Sr5V3O13 (P63/m) by r2SCAN+rVV10 → net magnetic moment μ 0.00 μ_B/atom